Calculated properties

PW6B95-D3(BJ)//ωB97X-D3(BJ) run on product complex of the vapor-phase ligand redistribution SiBr₃CH₃ + Al(CH₃)₃ → SiBr₂(CH₃)₂ + Al(CH₃)₂Br, singlet (remark: not checked against measurements) finished: 298 K enthalpy referenced to the isolated reactants = -139.8 kJ mol⁻¹